{"compound": "La2Pd4GeP3", "space_group": "P4mm", "method": "r2SCAN", "Ge 4s electron count per atom (filled states)": 1.3, "occupied Ge 4s band centre relative to E_F [eV]": -9.05, "Ge 4p electron count per atom (filled states)": 2.8, "occupied Ge 4p band centre relative to E_F [eV]": -3.50, "P 3p electron count per atom (filled states)": 3.6, "occupied P 3p band centre relative to E_F [eV]": -4.34}
{"compound": "Au4Sn2Sb", "space_group": "P2_1/m", "method": "r2SCAN", "Sb 5s electron count per atom (filled states)": 1.8, "occupied Sb 5s band centre relative to E_F [eV]": -9.31, "Sb 5p electron count per atom (filled states)": 3.2, "occupied Sb 5p band centre relative to E_F [eV]": -3.52}
{"compound": "Sc3Au4Zn2", "space_group": "Amm2", "method": "r2SCAN", "electronic density of states at the Fermi level N(E_F) [per eV per atom]": 0.69}
{"compound": "Ni10GeB3", "space_group": "Fm-3m", "method": "r2SCAN", "unscreened Drude plasma energy [eV]": 2.71, "lowest volume plasmon energy E_p [eV]": 12.98, "Q_LSP (−ε′/ε″) at 633 nm": 0.09, "solar absorptance of an opaque sample [%]": 40, "visible transmittance T_vis at a film thickness of 10 nm [%]": 24, "mean imaginary part of the interband dielectric function from 800 to 2500 nm": 52}
{"compound": "Ca2AgSi3", "space_group": "Fmmm", "method": "r2SCAN", "colour parameter L*": 71, "CIELAB red-green coordinate a*": -1, "CIELAB b*": -4, "CIE 1976 a,b chroma": 4}
{"compound": "Ba2InGe3", "space_group": "Cm", "method": "r2SCAN", "bulk modulus [GPa]": 43}
{"compound": "Pd4Cu4Ag", "space_group": "P-1", "method": "r2SCAN", "N_4d(E_F) of Pd in states/(eV·Pd atom)": 0.33, "N_3d(E_F) of Cu in states/(eV·Cu atom)": 0.11, "N_4d(E_F) of Ag in states/(eV·Ag atom)": 0.053}
{"compound": "AgCuF4", "space_group": "I4/mcm", "method": "r²SCAN+U", "ΔE_f [eV/atom]": -1.52}
{"compound": "Co3Ga3Ge", "space_group": "R-3m", "method": "r2SCAN", "V/N [Å3/atom]": 12.9}
{"compound": "Ni7Pt2Cu", "space_group": "P-1", "method": "r2SCAN", "worst-axis resistivity scaling figure of merit ρ_0 × λ [×10⁻¹⁶ Ω m²]": 11.5, "degree of transport spin polarisation [%]": 68}
{"compound": "Cm2(CN2)NCl", "space_group": "Cmmm", "method": "HSE06", "theoretical band gap E_g [eV]": 2.58}
{"compound": "SrCuOsO5", "space_group": "C2/c", "method": "r2SCAN", "V/N [Å3/atom]": 13.1}
{"compound": "Pr3OsO7", "space_group": "Cmcm", "method": "HSE06", "remark": "4f levels left out", "theoretical band gap E_g [eV]": 2.45}
{"compound": "CsTiVF6", "space_group": "Imma", "method": "r²SCAN+U shifted to the HSE06 gap", "theoretical absorption onset energy minus bandgap [eV]": 0.25, "energy at which direct absorption first reaches 10 per micrometre [eV]": 2.24, "direct-transition absorption coefficient α(589 nm) [per μm]": 4.8, "ideal PCE at 0.5 μm absorber thickness (direct transitions only) [%]": 16.0}
{"compound": "La2YRu", "space_group": "Cmcm", "method": "r2SCAN", "colour parameter L*": 79, "CIELAB red-green coordinate a*": -1, "CIELAB b*": -2, "CIE 1976 a,b chroma": 2}
{"compound": "Mg14FeAlO16", "space_group": "Pmmm", "method": "r²SCAN+U", "theoretical band gap E_g [eV]": 0.95}